| formula | space group | functional | B_0 [GPa] |
|---|---|---|---|
| monoclinic AgNa₂S₆Tl₃ | C2/m | DFT-r2SCAN | 49 |
| orthorhombic Ag₂CaN₂Rh₂Sr₃ | Fmmm | DFT-HSE06 | 68 |
| monoclinic AsBiRh₂ | P2₁/c | PET-OMat-S (machine-learned potential) | 111 |
| monoclinic MoSSe₃Te₂W₂ | Cm | PET-OMAD-S+D3(BJ) (machine-learned potential) | 74 |